Calculated properties

* TiMoNi4 (110) surface (C2/m, monoclinic), slab thickness = 5.0 Å: DFT-PBE (remark: doubtful: it includes the strain energy of another functional's geometry) surface energy σ 2.94 J/m^2
* zincblende GaN (110) surface (F-43m, cubic), slab thickness = 8.1 Å: PET-OMat-S (machine-learned potential) surface energy σ 1.75 J/m^2
* CoPt2Ni (110) surface (Pmmm, orthorhombic), slab thickness = 8.6 Å: DFT-PBEsol surface energy σ 2.05 J/m^2
* VNbN2 (11-20) surface (P-6m2, hexagonal), slab thickness = 8.5 Å: DFT (LDA) (remark: doubtful: it includes the strain energy of another functional's geometry) surface energy σ 3.53 J/m^2
* CsKF2 (110) surface (P4/mmm, tetragonal), slab thickness = 5.7 Å: PET-MAD-S 1.6+D3(BJ) (machine-learned potential) surface energy σ 0.19 J/m^2
* AuCrO2 (R-3m), (11-20) surface, 9.1 Å film: DFT-PBE surface energy σ 1.16 J/m^2
* zincblende GaSb (110) surface, slab thickness = 4.4 Å: DFT-PBE surface energy σ 0.36 J/m^2
* beta-Si3N4 (0001) surface, slab thickness = 5.9 Å: PET-OMat-S (machine-learned potential) surface energy σ 2.61 J/m^2 [lab value: Si3N4 (phase not stated): mean surface energy 1.8 J/m² (clean powder)]
* rocksalt ScP (110) surface, slab thickness = 9.3 Å: DFT-r2SCAN (remark: doubtful: it includes the strain energy of another functional's geometry) surface energy σ 1.71 J/m^2
* cubic SbNa3 (110) surface, slab thickness = 5.3 Å: DFT-PBE surface energy σ 0.30 J/m^2
* Cr3S4-type Co3Se4 (001) surface, slab thickness = 15.8 Å: DFT (LDA) (remark: doubtful: it includes the strain energy of another functional's geometry) surface energy σ 1.55 J/m^2
* Ru2Al3 (I4/mmm), (001) surface, 14.3 Å film: DFT (LDA) surface energy σ 1.45 J/m^2
* Rb3Bi (P63/mmc), (0001) surface, 17.4 Å film: DFT (LDA) (remark: doubtful: it includes the strain energy of another functional's geometry) surface energy σ 0.22 J/m^2
* VSnH (P-6m2), (11-20) surface, 4.9 Å film: MACE-MPA-0 (machine-learned potential) surface energy σ 1.02 J/m^2
* TiW2 (001) surface (Fmmm, orthorhombic), slab thickness = 13.3 Å: SevenNet-l3i5 (machine-learned potential) surface energy σ 2.95 J/m^2
* CoFe (Cmmm), (010) surface, 4.0 Å film: DFT-PBEsol surface energy σ 2.56 J/m^2
* Ti2SiGe (010) surface (P-6m2, hexagonal), slab thickness = 7.0 Å: DFT-PBE (remark: doubtful: it includes the strain energy of another functional's geometry) surface energy σ 1.61 J/m^2
* IrTe2 (C2/m), (010) surface, 8.0 Å film: DFT-r2SCAN (remark: doubtful: it includes the strain energy of another functional's geometry) surface energy σ 1.01 J/m^2
* Al2NP (11-20) surface (P3m1, trigonal), slab thickness = 8.7 Å: revPBE (remark: doubtful: it includes the strain energy of another functional's geometry) surface energy σ 0.19 J/m^2
* face-centered cubic Au (001) surface, slab thickness = 10.3 Å: DFT-r2SCAN surface energy σ 1.04 J/m^2 [lab value: Au (Fm-3m): mean surface energy 1.41 J/m² (near melting point)]
* AgCuCl2 (11-20) surface (P3m1, trigonal), slab thickness = 7.9 Å: DFT-r2SCAN (remark: doubtful: it includes the strain energy of another functional's geometry) surface energy σ 0.09 J/m^2
* gamma-TiCu (100) surface (P4/nmm, tetragonal), slab thickness = 9.4 Å: SCAN (remark: doubtful: it includes the strain energy of another functional's geometry) surface energy σ 2.29 J/m^2
* CdHgSeTe (P3m1), (11-20) surface, 9.1 Å film: DFT-r2SCAN (remark: doubtful: it includes the strain energy of another functional's geometry) surface energy σ 0.17 J/m^2
* GeSiC (P3m1), (11-20) surface, 5.0 Å film: DFT-PBE surface energy σ 0.81 J/m^2